* AlN, Ca hopping between interstitial positions, path: the lowest for long-range travel within one plane, charge +2: PBEsol (remark: not checked against measurements) lowest principal value of the elastic dipole difference, saddle point minus orientation-averaged ground state (positive = expansive) -6.5 eV, second-largest eigenvalue of the migration dipole tensor P_sad − ⟨Pgs⟩, ground state averaged over its orientations, positive sign for dilation -6.2 eV, ΔP_max, largest principal elastic dipole of the transition state after subtracting the orientation-averaged ground-state dipole (positive for dilatation of the crystal) 7.3 eV
* phosphosilicate glass with one P to eight Si (modelled as Si32P4O74), reaction P=O + NH3 → P(NH2)-OH of one molecule with one P=O bond, mean over 3 typical bonds: PBE0-D3(BJ) on r²SCAN+rVV10 geometries (remark: barely checked against measurements; the glass is a bond-switching model; probably about 0.2 eV too low, to judge by coupled cluster on molecules) transition-state energy relative to the gas-phase molecule and pristine glass 1.51 eV